When the (001) surface plane of Ni$_5$Co$_6$Fe [Immm, #71] (15.5 Å thick) is calculated with PET-OMat-S (machine-learned potential), the surface energy is 2.46 J/m2.
When the (001) surface of LaAl3O6 [C2/c] (8.2 Å film) is calculated with MS1 (remark: doubtful: it includes the strain energy of another functional's geometry), the surface energy is 1.58 J/m2.
We ran r²SCAN+rVV10 on the (100) surface of YIr3 [C2/m] (8.6 Å film) and found that its surface energy is 2.41 J/m2.
When the (010) surface plane of Au$_5$PdCa$_6$ [Cmmm, #65] (15.1 Å thick) is calculated with PBEsol, the surface energy is 0.72 J/m2.
We ran BEEF-vdW on the (100) surface plane of MnMgSi [P4/nmm, #129] (3.8 Å thick) (remark: doubtful: it includes the strain energy of another functional's geometry) and found that its surface energy is 1.52 J/m2.
When the (101) surface plane of ThCr2Si2-type Co$_2$LaP$_2$ [I4/mmm, #139] (3.5 Å thick) is calculated with PBEsol, the surface energy is 1.57 J/m2.
When the (10$\bar{1}$1) surface plane of PdRh [P$\bar{3}$m1, #164] (9.1 Å thick) is calculated with r²SCAN, the surface energy is 2.08 J/m2.
We ran r²SCAN on the (0001) surface plane of Co$_4$Fe [R$\bar{3}$m, #166] (8.0 Å thick) (remark: doubtful: it includes the strain energy of another functional's geometry) and found that its surface energy is 2.82 J/m2.
We ran PBEsol on the (11$\bar{2}$0) surface plane of PtZrGe [P6$_3$mc, #186] (4.3 Å thick) and found that its surface energy is 1.79 J/m2.
We ran HISS on the (110) surface plane of CuRuNb [I4mm, #107] (9.1 Å thick) (remark: doubtful: it includes the strain energy of another functional's geometry) and found that its surface energy is 2.57 J/m2.
We ran PBEsol+SOC on the (110) surface plane of tetrataenite (NiFe) (7.0 Å thick) and found that its surface energy is 2.76 J/m2.
We ran r²SCAN+rVV10 on the (001) surface plane of tolovkite (IrSbS) (9.0 Å thick) and found that its surface energy is 1.50 J/m2.